DFT results

According to r²SCAN, N substituting for O (site 1 of 4) in HfZrSi2O8 (P-4m2) (6.25% N) has a unit cell dimension a of 3.715 Å, a cell length c of 9.846 Å, an avg. dopant–NN distance (2 neighbors) of 1.914 Å and a lattice volume change on a per-atom basis of 0.273 %.